| formula | case | method | remark | σ_ion (total, electron impact, 15 eV) [Å²] | σ_ion (total, electron impact, 20 eV) [Å²] | σ_ion (total, electron impact, 30 eV) [Å²] | σ_ion (total, electron impact, 50 eV) [Å²] | σ_ion (total, electron impact, 70 eV) [Å²] | σ_ion (total, electron impact, 100 eV) [Å²] |
|---|---|---|---|---|---|---|---|---|---|
| gaseous SnMeF3 | name: trifluoro(methyl)tin | binary-encounter-Bethe (BEB) theory on G0W0 levels//ωB97X-D3(BJ) | not checked against measurements | 0.140 | 1.82 | 4.86 | 7.91 | 9.01 | 9.34 |
| gaseous 2-C5F8 | name: octafluoro-2-pentyne | binary-encounter-Bethe (BEB) theory on G0W0 levels//ωB97X-D3(BJ) | not checked against measurements | 0.328 | 2.07 | 6.90 | 12.6 | 15.1 | 16.3 |
| gaseous HfF3Cl | name: chlorotrifluorohafnium | binary-encounter-Bethe (BEB) theory on G0W0 levels//ωB97X-D3(BJ) | not checked against measurements | 0.451 | 2.40 | 5.60 | 8.66 | 9.78 | 10.1 |
| gaseous NiF3 | name: nickel trifluoride | binary-encounter-Bethe (BEB) theory on G0W0 levels//ωB97X-D3(BJ) | not checked against measurements | 0.0423 | 0.989 | 2.93 | 5.08 | 6.07 | 6.63 |
| gaseous GeH3(CF3) | name: (trifluoromethyl)germane | binary-encounter-Bethe (BEB) theory on G0W0 levels//ωB97X-D3(BJ) | not checked against measurements | 0.489 | 2.09 | 5.13 | 7.96 | 8.91 | 9.11 |